| crystal | system | theory | remark | most stable charge state over the full Ge bandgap [e] |
|---|---|---|---|---|
| an O vacancy near the interface of GeO2 on Ge(001) | 0.4 Å into the amorphous GeO2 from interface 1 | DFT (r2SCAN) | one site in one model; shallow levels aren't counted | 0.00 |